Computed values

Crystal; Symmetry; Theory; Mean density of states in a window of roughly ±0.4 eV centred on EF [states/eV per atom]
Pd2Mg4Sr; P42/mnm; HSE; 0.361
YAu4; C2/m; r²SCAN; 0.267